First-principles data

Calculations on InAs (space group F-43m) doped with Si to 1.1×10²¹ cm⁻³ (6.25% substitution of In) (neutral dopants in a periodic supercell, lattice constants fixed at the undoped r2SCAN+rVV10 values, without SOC) with HSE06 on r²SCAN geometries (remark: this method missed its lab check) yield a calculated change in the band gap on doping (between the host-like band edges) of -0.140 eV.